Computed values

Compound	Symmetry	System	Functional	Remark	Result
Li2RhAl	F-43m	+3.6% strain along the [110] axis, no transverse cell relaxation	r2SCAN	doubtful	shortest distance from Li to its first shell of neighbours 2.563 Å
Li2P3	C2/m	-	PBE+D3(BJ)	-	shortest distance from Li to its first shell of neighbours 2.334 Å; longest distance from Li to its first shell of neighbours 2.550 Å
Li6F5Br	P2/m	-	PBE	-	shortest distance from Li to its first shell of neighbours 1.854 Å; longest distance from Li to its first shell of neighbours 2.324 Å
Li6Hf2O7	C2/c	-	PBE	-	shortest distance from Li to its first shell of neighbours 1.949 Å; longest distance from Li to its first shell of neighbours 2.389 Å
NaLiNb2O6	R3	pressure: 2 GPa	PBEsol	doubtful	shortest distance from Li to its first shell of neighbours 2.173 Å; longest distance from Li to its first shell of neighbours 2.196 Å